Simulation summary

PBE0-D3(BJ) run on the gas-phase reaction AsMe2(NiPr2) → AsMe2 + NiPr2 finished: As-N distance to the leaving ligand in the reactant = 1.842 Å, total Wiberg-Mayer bond order to the leaving ligand = 0.91, relaxed force constant of the bond that breaks = 296 N/m, Bader charge on the leaving ligand in the reactant = -0.50 e, electronic dissociation energy to unrelaxed fragments = 251 kJ/mol
r2SCAN ΔSCF on r2SCAN+rVV10 geometries run on hydroxylated (-111) surface of monoclinic ZrO2 with 4.5 bridging OH groups per nm², surface O atom (bonded to 3 Zr; 1.2 Å below the surface's top heavy atom; one of 9 alike) (remark: its lab check passed, but had no case like this) finished: core-level O 1s binding energy (from the vacuum level, calibrated to one measured line) = 534.07 eV, core-level O 1s binding-energy shift (relative to the substrate's own line) = -0.59 eV, initial-state part of the O 1s shift (relative to the substrate's own line) = -0.53 eV, final-state (screening) part of the O 1s shift (relative to the substrate's own line) = -0.06 eV
LDA on r2SCAN+rVV10 geometries run on a shorted capacitor of wurtzite GaN (0001) between MoSi2(110) electrodes, 8 cation planes thick, tetragonal MoSi2 strained to fit the film, single domain (remark: the same calculation in HSE06 missed its lab check; the electrode is strained by up to 5.8%; an electrode reconstructed; an interface reacted; in GaN, electron barriers came out too high and hole barriers too low) finished: electron barrier (interface that the polarization points away from) = 0.54 eV, electron barrier (interface that the polarization points toward) = 1.12 eV, hole barrier (interface that the polarization points away from) = 1.41 eV, hole barrier (interface that the polarization points toward) = 0.83 eV
DFT-r2SCAN run on amorphous gallium-zinc oxide (1:1 Ga:Zn), Ga atom (neighbours O at 1.81, 1.85, 1.91 and 1.94 Å; nearest metal Ga at 2.87 Å; 3.19 Å from the defect) at interstitial H (charge 0; as H on metal; nearest metals Zn at 1.8 Å, Zn at 1.9 Å, Ga at 2.5 Å, Ga at 3.2 Å and Zn at 3.5 Å) (remark: a learned potential made the glass; the structure isn't a minimum in HSE06; this form is never the stable one in HSE06) finished: net s spin on the atom (in its PAW sphere) = -0.001 electrons, net p spin on the atom (in its PAW sphere) = -0.002 electrons, net d spin on the atom (in its PAW sphere) = 0.001 electrons
DD-PBE0 on HSE06 geometries run on diamond (C), substitutional copper atom (Cu_C), charge +1, spin 1, about C3v symmetry, nucleus: C with 4 C at 1.53 to 1.55 Å, 3.86 Å from the atom with the most spin, mean of 3 alike finished: isotropic ¹³C hyperfine coupling a = 9.68 MHz, axial ¹³C hyperfine coupling b (A∥ = a + 2b) = 1.98 MHz, net spin on the atom (in its Voronoi cell) = 0.028 electrons
B2GP-PLYP-D3(BJ)//ωB97X-D3(BJ) run on the gas-phase dissociative electron attachment e⁻ + VO(OH)3 → V(OH)3⁻ + O (remark: not checked against measurements) finished: thermochemical threshold energy at 0 K = 5.90 eV
PBEsol on r2SCAN geometries run on TiSi2 (space group Fddd), silver diffusion by exchange with a vacancy, on Si's site, paired with a vacancy of Si, axes a < b < c, rich limits set by the pure elements or spontaneous vacancies, ignoring other compounds (remark: the same calculation in r2SCAN missed its lab check; diffusion in real samples may be far faster) finished: activation energy of diffusion with equilibrium vacancies (Ti-rich) = 2.41 eV, activation energy of diffusion with equilibrium vacancies (Si-rich) = 3.41 eV
transition-state theory on rev-vdW-DF2//r2SCAN+rVV10 run on non-crystalline SiO2 with 4.1 surface OH groups per square nanometer, reaction O-H* + TiBr4 → O-TiBr3* + HBr, 1.45 nm² cell, gas at 10 Pa (remark: this method missed its lab check on sticking probabilities; a higher saddle may lie on the way; a lower path may exist; one patch of a glass that a learned potential made; the slab has a lower form) finished: log10 of the reverse rate constant in s⁻¹ (250 °C) = 9.7, log10 of the reaction probability per collision (250 °C) = -4.0
DFT-r2SCAN run on amorphous InGaZnO4, In atom (bonded to 5 O; to 6 O without the defect; 3.78 Å from the defect) at interstitial H (charge -1; as a hydroxyl; nearest metals Zn at 2.4 Å, Ga at 2.5 Å, Ga at 2.5 Å, In at 2.7 Å and Zn at 3.2 Å) (remark: not checked against measurements; a learned potential made the glass; metals trap two of the electrons, and in HSE06 such forms are almost never as stable as charge +1; includes a lasting rearrangement of the glass; without the cell's charged background, about 0.2 eV higher per unit of positive charge; with the core hole its sign may differ) finished: initial-state In 1s binding-energy shift (relative to its element's mean in the defect-free film) = 0.04 eV, initial-state In 1s binding-energy shift (relative to the same atom without the defect) = 0.10 eV
rev-vdW-DF2 run on the reaction Mo(PF2)2(PF3)* → Mo(PF2)(PF3)* + PF2* on Mo(110) (remark: this method missed its lab check; a ligand is bound by another atom than usual; further bonds break past the saddle) finished: activation barrier from the adsorbed reactant = 0.67 eV
ωB97M-V//ωB97X-D3(BJ) run on gas-phase dissociative electron attachment e⁻ + Sn(allyl)2 → Sn(allyl)⁻ (rearranged) + allyl (remark: not checked against measurements) finished: thermochemical threshold energy at 0 K = 1.14 eV
rev-vdW-DF2 run on the reaction Al(N(CH3)2)3* + RhCl3* → Al(N(CH3)2)3Cl* + RhCl2* on Al/Rh-terminated RhAl(110) (remark: this method missed its lab check; only an estimate, as no saddle converged) finished: activation barrier from the separately adsorbed reactants = 0.35 eV
transition-state theory on rev-vdW-DF2//r2SCAN+rVV10 run on clean Si(001)-(2×1), reaction PH2C(CH3)3(g) → PHC(CH3)3* + H* (dissociative adsorption) at the two atoms of one dimer (bare Si and bare Si), 2.36 nm² cell (remark: r2SCAN+rVV10 missed its lab check on barriers) finished: log10 of the rate constant of crossing the barrier in s⁻¹ (from the adsorbed state, 400 °C) = 8.1, log10 of the rate constant of crossing the barrier in s⁻¹ (from the adsorbed state, 600 °C) = 9.2, log10 of the rate constant of crossing the barrier in s⁻¹ (from the adsorbed state, 800 °C) = 10.0, log10 of the rate constant of crossing the barrier in s⁻¹ (from the adsorbed state, 1000 °C) = 10.5
r2SCAN+rVV10 run on antiparallel PtS2 homobilayer switching from AbC AcB to AbC BaC stacking by interlayer sliding, sites lettered from the bottom, anions in capitals (remark: not checked against measurements) finished: change in the electrostatic potential step (vacuum above minus below) = -191.3 mV, switchable 2D polarization (half the magnitude of the change in the vertical dipole per area) = 0.847 pC/m, interlayer binding energy = 19.62 meV/Å², sliding barrier = 22.38 meV per unit cell, sliding barrier per area = 2.078 meV/Å², peak interlayer shear stress = 518 MPa
rev-vdW-DF2 run on the reaction CCHCH2CCCHCHC* → CHCHCCCH2CHC* + C* on Ir(111) finished: C-C distance in the transition state (breaking bond) = 2.13 Å, magnitude of the transition state's imaginary frequency (rigid slab) = 213 cm-1, net Bader charge on the adsorbate in the transition state = -1.02 e, zero-point correction to the forward barrier = -0.09 eV
rev-vdW-DF2 run on CH2NH* dissociation to CHNH* + H* at the (10-15) surface of ruthenium (remark: this method missed its lab check) finished: activation barrier from the adsorbed reactant = 0.36 eV, energy of the transition state relative to the gas-phase reactant = -1.99 eV
ωB97M-V/C-PCM//B3LYP-D4 run on the aqueous cleavage of the Si-N bond of SiF3-NHSiH3 (a cluster model of silicon nitride) by F⁻, 1 further explicit water, etchant at 1 mol/L, associative path (remark: this method missed its lab check; with so few waters the separated reactants lie too high, so the etchant seems too reactive) finished: Gibbs energy of the product complex relative to the separated reactants (25 °C) = -93.9 kJ/mol
rev-vdW-DF2//r2SCAN+rVV10 run on bare Cu(111) surface, reaction [C4H9S]* + Hf(NEtMe)4 → NEtMe* + [C4H9S]Hf(NEtMe)3* (Hf(NEtMe)4 = tetrakis(ethylmethylamido)hafnium) at a full inhibitor layer of butanethiol (bound by BuSH → C4H9S* + ½ H2; 6.1 per nm²), 1.48 nm² cell (remark: not checked against measurements; a product has no bond to the surface, and might desorb; a surface atom is drawn up, over an unknown barrier) finished: reaction energy (from the separated reactants to the adsorbed products) = 1.56 eV
ωB97M-V//r2SCAN+rVV10 run on bulk ZrF4 (space group C2/c), etch reaction ZrF4(s) + 4 HBr(g) → ZrBr4(g) + 4 HF(g) (remark: only r2SCAN+rVV10 has a lab check's verdict) finished: overall reaction energy per atom removed = 3.47 eV
ωB97M-V//r2SCAN+rVV10 run on ZnF2(110), ligand transfer F* + BCl3 → Cl* + BFCl2, which hands Cl to a top Zn atom (originally bonded to 5 F), 1.65 nm² cell (remark: not checked against measurements) finished: adsorption energy before reaction (negative if bound) = -1.29 eV, reaction energy (from the separated reactants to the separated products) = -0.91 eV
r2SCAN+rVV10 run on SiH2(NHtBu)2 adsorbed on β-Si3N4(0001) with 6.0 OH and 6.0 NH per nm², coverage 0.67 per nm², intact (remark: the surface is metastable, as it has a lower form) finished: shortest hydrogen bond (O-H···N, from the surface's H to the acceptor) = 1.72 Å, largest change in Si-N bond length on adsorption = 0.042 Å, largest change in C-N bond length on adsorption = 0.023 Å
r2SCAN with semicore states run on In-Ga-Zn oxide (amorphous, 3:1:2 metal atomic ratio), O atom (bonded to 2 In and 2 Zn at 1.92 to 2.19 Å), defect-free, quenched sample 5 (remark: such values missed their lab check; a learned potential made the glass) finished: quadrupole coupling C_Q of ¹⁷O = -2.73 MHz
PBE0-D3(BJ)//ωB97X-D3(BJ) run on gas-phase Si(OH)2 fragmentation yielding Si(OH) and OH (remark: not checked against measurements) finished: bond dissociation energy at 0 K = 5.18 eV
ωB97M-V//ωB97X-D3(BJ) run on formation of the AlBr⁺/Cl⁻ ion pair in electron collisions with free AlClBr molecules (remark: not checked against measurements) finished: thermochemical threshold energy at 0 K = 8.38 eV